Calculated properties

cubic Nb2CN (No. 227); PBEsol; density of states within about 0.4 eV of the Fermi level 0.360 states/eV per atom
monoclinic ordered Ge0.25Si0.75O2 (No. 12); PBE; hole mass (harmonic mean over directions) 1.270 m_e
tetragonal Bi2MnCa (No. 129), +1.2% biaxial strain in the (100) plane; PBEsol; net magnetic moment 0.00 μB/atom
rock-salt GaN (Fm-3m); PBE; lattice constant a 4.268 Å; density 7.152 g/cm³; mean distance to the nearest neighbour 2.134 Å; shortest distance from N to its first shell of neighbours 2.134 Å; longest distance from N to its first shell of neighbours 2.134 Å; vs observed: GaN (zincblende, wurtzite): density = 6.1 g/cm³ (300 K)